Calculated properties

thoreaulite (Ta2SnO6), biaxial ε∥ = -4.5%, (010) plane by GLLB-SC => harmonic mean of the directional hole effective masses 1.152 m₀
tetragonal RbCoC4O4 in No. 82 by r²SCAN => harmonic mean of the directional hole effective masses 4.228 m₀
LiAgIn2Se4 in I-4, -1% biaxial strain in the (100) plane by AM05 => harmonic mean of the directional hole effective masses 0.414 m₀
C14H18Br2At2N2 in P-1, +0.75% uniaxial strain along [100] by GGA-PBEsol (remark: doubtful: the cell isn't fully relaxed) => harmonic mean of the directional hole effective masses 3.868 m₀, elastic strain energy 0.015 meV per atom, uniaxial normal stress (compression negative) 0.110 GPa
chalcopyrite CuGaS2 in No. 122, +1.5% [100] uniaxial strain, lateral dimensions fixed by GGA-PBEsol => harmonic mean of the directional hole effective masses 0.334 m₀, uniaxial normal stress (compression negative) 1.738 GPa [measured: unstrained CuGaS2 (chalcopyrite, I-42d): hole mass 0.69 m_e]
CsKAu2Cl8 in C2 by WC => harmonic mean of the directional hole effective masses 6.311 m₀
orthorhombic SrZnGeSe4 in No. 40 by r²SCAN => harmonic mean of the directional hole effective masses 0.803 m₀
monoclinic BiAlB2O6 in No. 5, under +1.12% shear between [100] and [010] by GGA-PBEsol (remark: doubtful) => harmonic mean of the directional hole effective masses 2.017 m₀
CSe in Pnma, at 1 GPa by r2SCAN+rVV10 => harmonic mean of the directional hole effective masses 1.448 m₀
orthorhombic Lu2S3 in No. 62 by rev-vdW-DF2 => harmonic mean of the directional hole effective masses 0.530 m₀
2H-GaAs by MS2 => harmonic mean of the directional hole effective masses 0.135 m₀ [measured: GaAs (zinc blende, F-43m): hole mass 0.5 m_e]
YCoZn4 in F-43m, at 5 GPa by r²SCAN => harmonic mean of the directional hole effective masses 0.213 m₀
triclinic Mg4Sn3GeAs8 in No. 1 by DFT-LDA => harmonic mean of the directional hole effective masses 0.152 m₀
hexagonal CaCdOS in No. 186 by PBEsol+D3(BJ) => harmonic mean of the directional hole effective masses 0.507 m₀, Hill shear modulus 30.58 GPa, aggregate Young's modulus Y (VRH) 81.21 GPa, elastic stiffness constant C11 122.2 GPa, elastic stiffness constant C12 59.45 GPa
orthorhombic YHfNO2 in No. 24, at 10 gigapascals by TASK => harmonic mean of the directional hole effective masses 1.010 m₀
monoclinic Ta2O5 in No. 12 by mBJ => harmonic mean of the directional hole effective masses 1.666 m₀
Ag6PNbS8 in P-4m2 by DFT-LDA => harmonic mean of the directional hole effective masses 0.913 m₀
orthorhombic Al3B2As5 in No. 44 by r²SCAN => harmonic mean of the directional hole effective masses 0.228 m₀
monoclinic HfGeN2O in No. 9, biaxial ε∥ = -0.5%, (001) plane by GGA-PBEsol (remark: doubtful) => harmonic mean of the directional hole effective masses 2.924 m₀
rhombohedral HgPb4S5 in No. 166 by GGA-PBEsol => harmonic mean of the directional hole effective masses 0.341 m₀
tetragonal BaSrHf2O6 in No. 121 by r²SCAN (remark: doubtful) => harmonic mean of the directional hole effective masses 1.948 m₀
trigonal AgScS2 in No. 156 by OFR2 => harmonic mean of the directional hole effective masses 0.472 m₀
tetragonal KGaSiS4 in No. 82 by GGA-PBEsol => harmonic mean of the directional hole effective masses 1.666 m₀, Hill shear modulus 13.95 GPa, aggregate Young's modulus Y (VRH) 35.23 GPa, elastic stiffness constant C11 54.20 GPa, elastic stiffness constant C12 13.70 GPa
M'-LuTaO4 in P2/c, -0.75% biaxial strain in the (010) plane by SCAN => harmonic mean of the directional hole effective masses 2.073 m₀